Calculated properties

a freestanding (110)-oriented tetragonal Hf0.5Zr0.5O2 (P42/nmc) thin film with a thickness of 6 cation layers (indexed on a 3.6 × 3.6 × 5.2 Å cell, Hf and Zr in alternate planes, in-plane lattice relaxed, with areas as cut, bare) was studied in r²SCAN+rVV10 (remark: not checked against measurements; the k-mesh can miss a band edge), where its two-surface average ionization energy (IE) equals 7.66 eV, its electron affinity χ (two-surface average) equals 3.71 eV and its calculated bandgap energy (counting any surface states) equals 4.0 eV.
sulfur impurity at the CSL Σ3 (112)[1-10] symmetric tilt boundary in face-centred cubic iridium (0.72 nm² per solute atom) was studied in r2SCAN meta-GGA (remark: only its sign was checked against measurements), where its free-surface minus interface segregation energy per solute atom (Rice-Wang, negative = embrittling), with the most stable site on either fracture surface equals -3.94 eV and its change in the Griffith work of interfacial separation due to the solute (most stable site on either fracture surface) equals -0.87 J/m2.
the gas-phase reaction WCl5 + Si(OOH)(OSiH3)3 → W(OOSi(OSiH3)3)Cl4 + HCl (second reactant: a molecular model of a hydroperoxide; surface modeled: silica) was studied in transition-state theory with Eckart tunneling on r²SCAN-D4//ωB97X-D3(BJ) (remark: not checked against measurements; strong spin-orbit coupling is left out), where its log10 k at 100 °C (high-pressure limit, k in cm³ molecule⁻¹ s⁻¹) equals -15.1, its log10 k at 200 °C (high-pressure limit, k in cm³ molecule⁻¹ s⁻¹) equals -15.4, its log10 k at 300 °C (high-pressure limit, k in cm³ molecule⁻¹ s⁻¹) equals -15.5 and its log10 k at 400 °C (high-pressure limit, k in cm³ molecule⁻¹ s⁻¹) equals -15.6.
Within ωB97X-D3(BJ), gaseous RuCl(CO)4 (name: tetracarbonylchlororuthenium) is found to have a ZPE of 0.936 eV.
wurtzite AlN with In on 8.33% of the cation sites and Y on 8.33% of the cation sites (stress-free, one quasi-random Al40In4Y4N48 cell) was studied in r²SCAN+rVV10, where its average effective coordination number of N equals 3.7 and its average bond length of N equals 1.921 Å.
Within DD-r²SCAN, an oxygen-on-carbon substitution adjacent to a phosphorus-on-silicon substitution (O_C–P_Si) in 4H-silicon carbide (space group P6_3mc) (ground-state configuration in each charge state) (remark: not checked against measurements) is found to have a relaxation volume ΔV_rel of the +2 charge state, Fermi energy at the valence band edge of -0.3 Å³, a relaxation volume at charge +2, Fermi level at the bottom of the conduction band of 0.6 Å³, a ∂E^f/∂ε_biax, (001) plane, tensile ε > 0, q = +2, E_F = VBM of -122 meV/%, a strain derivative of the defect formation energy for uniaxial stress along [100] (tensile strain positive), charge state +2, E_F at the VBM, minimum over defect orientations of -96 meV/% and a max. dE_f/dε over orientations (uniaxial stress ∥ [100], tensile ε > 0, q = +2, E_F = E_VBM) of 47 meV/%.
the gas-phase electron-impact dissociative ionization HOCO + e⁻ → OH⁺ + CO + 2e⁻ (parent molecule: hydroxyformyl radical) was studied in r²SCAN-D4//ωB97X-D3(BJ) (remark: not checked against measurements), where its thermochemical threshold at 0 K equals 14.41 eV.
A top Ti atom (originally bonded to 5 O) carrying 4 CH3COO (the surface has 4 H on its O atoms) on clean rutile TiO2(110) surface (1.15 nm^2 surface supercell) was studied in r²SCAN+rVV10 (remark: a state may be metastable; crowded by its periodic images; sensitive to the slab's thickness), where its Bader charge on Ti equals 2.37 e, its total Bader charge on the ligands equals -2.57 e, its outward displacement Δz of the titanium atom equals 3.17 Å, its shortest titanium–surface bond length equals 1.78 Å and its remaining surface coordination of the Ti atom, ligands excluded equals 1.
Within rev-vdW-DF2, the fragmentation of the cyclic adsorbate C(CH2CH3)(SiH)CHCHCHCH into ethyl-Cp and SiH adspecies on the nickel/silicon-terminated (111) facet of NiSi is found to have a r(C···Si) of the scissile bond in the transition structure of 2.72 Å, an imaginary frequency of the transition state (magnitude, rigid slab) of 109 1/cm, a total net Bader charge of the adsorbed species in the TS geometry of -0.80 e and a ZPE correction to E_a,fwd of -0.05 eV.
A nitrogen-on-oxygen substitution adjacent to an oxygen monovacancy (N_O–V_O) in monoclinic hafnium oxide (q = 0, S = 1/2, 4-fold and 3-fold coordinated O sites with mean Hf–O distances of 2.20 and 2.08 Å, approximate C1 symmetry) was studied in HSE06 hybrid DFT, where its total spin population on the Hf atoms equals 0.66 electrons, its total spin population on the N atoms equals 0.06 electrons and its total spin population on the O atoms equals 0.28 electrons.
Within r²SCAN with semicore states, a Zn atom (bonded to 4 O at 1.86 to 2.12 Å) in a-InGaZnO4 (cooling rate 3 K/ps) (pristine structure from quench run 1) (remark: such values missed their lab check; a learned potential made the glass) is found to have a ⁶⁷Zn quadrupolar coupling constant C_Q of 34.3 MHz.
the O-site F dopant in amorphous InGaZnO (In/Ga/Zn = 1/3/6) (E_F at CBM, vs. ½F2 and ½O2, original O-site coordination: 1 Ga (1.79 Å) + 2 Zn (1.90, 2.00 Å)) was studied in HSE06 hybrid DFT (remark: a learned potential made the glass; not checked against measurements; one site in one model), where its E_f (q = -1) equals 0.54 eV.
gaseous C2Cl4 (name: tetrachloroethylene) was studied in ωB97M-V//ωB97X-D3(BJ), where its weight of Cl-centered 3p orbitals in the vertical-ionization hole orbital equals 56 %, its weight of C-centered 2p orbitals in the vertical-ionization hole orbital equals 40 %, its ionized-orbital character not attributable to occupied free-atom shells (vertical ionization) equals 5 % and its rms radius of the hole orbital for vertical ionization equals 2.0 Å.
interfacial Cu in the Rh(111)/Si3N4(0001) coincidence interface (beta polymorph of Si3N4) (1.56 nm² of interface per solute atom, surface cell ratio 25:3, relative rotation 30°, residual Si3N4 strain 2% / 2%) was studied in r2SCAN meta-GGA (remark: this method missed its lab check; an idealized interface, with no sites tried inside the Si3N4; the host has moments that may be an artifact; may not be fully relaxed; includes a transfer of charge that parted faces wouldn't have), where its Rice-Wang change in cleavage work per impurity atom (negative when embrittling), impurity left on the Si3N4 side of the cleaved interface equals 0.89 eV and its ΔW_sep (solute on the Si3N4 fracture surface) equals 0.09 J/m2.
Within HISS, a calcium-on-zirconium substitution (Ca_Zr) in monoclinic zirconia (space group P2_1/c) (net spin moment: 1 μB for charge -1, 0 μB for charge -2) (remark: one charge is never the lowest (negative U)) is found to have a total mass-weighted distortion ΔQ (-1/-2) of 2.54 amu^½ Å and a maximum atomic displacement between charge states -1 and -2 of 0.18 Å.
Substitutional chlorine (Cl_C) in diamond (carbon) (charge -2, spin 1/2, about Cs symmetry, nucleus: C with 3 C at 1.48 to 1.49 Å and 1 Cl at 2.06 Å, with the most spin) was studied in HSE06 hybrid DFT, where its smallest-magnitude principal value of the ¹³C hyperfine tensor equals 119 MHz, its principal ¹³C hyperfine coupling constant of intermediate magnitude equals 120 MHz, its largest-magnitude principal value of the ¹³C hyperfine tensor equals 302 MHz and its core spin-polarisation contribution to the ¹³C Fermi contact term equals -73.0 MHz.
Within HISS, interstitial oxygen near the interface of SiO2 on Si3N4 (1.9 Å into the amorphous SiO2 from interface 1, bonded to 2 Si at charge +2, bonded to 2 Si at charge -2, Fermi level at the VBM of amorphous Si3N4, against O2 molecules) (remark: one site in one model; includes a wider rearrangement of the stack; the defect moves or rebonds away from this site; not checked against measurements) is found to have an E_f (q = 0) of -1.16 eV.
[Cr(C5H7O2)(H2O)4]²⁺ in aqueous solution (octahedral, quartet, ligand bound by 2 carbonyl O; ligand, in any protonation state: acetylacetonate) was studied in ωB97M-V/SMD//B3LYP-D4 with no outer waters, where its energy of the highest occupied molecular orbital equals -9.369 eV, its lowest virtual orbital energy ε_L (possibly a diffuse state) equals -0.347 eV, its implicit solvation energy equals -847.0 kJ/mol and its dipole moment (origin at the center of mass) equals 9.54 D.
Slip by [001] on (100) in CuZn (space group Pm-3m) was studied in PBEsol on r²SCAN geometries (remark: not checked against measurements), where its unstable stacking fault energy γ_usf with relaxation only normal to the slip plane equals 1159 mJ/m².
the reaction SiHBr2* → SiBr2* + H* on Si-terminated ZrSi2(021) (axes c < a < b) was studied in optB88-vdW//rev-vdW-DF2 (remark: not checked against measurements), where its energy of reaction with all species adsorbed separately equals -0.34 eV.
a tetragonal P4mm PbTiO3(001) ferroelectric capacitor with Ag(001) electrodes under short-circuit boundary conditions (17 cation planes thick, ending in TiO2, fcc Ag strained to fit the film, abrupt single-domain model) was studied in RPBE on r²SCAN+rVV10 geometries (remark: not checked against measurements; the electrode is strained by up to 5.0%; carriers spilled into the film in r2SCAN+rVV10, so barriers and fields reflect a pinned band edge, not the interface), where its out-of-plane electric field in the film (negative when opposite to the polarization) equals -3.4 MV/cm.
the reaction Ta(CH3)* → Ta(CH2)* + H* on Al-terminated Al3Ta(110) was studied in r²SCAN+rVV10//rev-vdW-DF2 (remark: the same calculation in rev-vdW-DF2 missed its lab check; the barrier may be too low, as DFT didn't follow the whole path), where its activation energy (E_a) relative to the adsorbed reactant state equals 0.73 eV.
atomic I adsorbed on Al/Ni-terminated NiAl(110) precovered with 3.2 I per nm² (0.94 nm² cell) was studied in RPBE//rev-vdW-DF2 (remark: the same calculation in rev-vdW-DF2 missed its lab check on clean surfaces), where its adsorption energy ΔE_ads (exothermic negative) equals -2.15 eV and its adsorption energy difference from the bare surface (positive if weaker) equals -0.01 eV.
interstitial H in amorphous In-Zn-O with an In/Zn atomic ratio of 1/5 (realization no. 3 of the 150-atom cell) was studied in r2SCAN meta-GGA (remark: a learned potential made the glass; not checked against measurements; the RPA puts such levels lower in energy), where its level depth E_C − ε(+1/-1) with each charge at its own most stable site (charge -1 limited to the hydride form) equals -0.90 eV.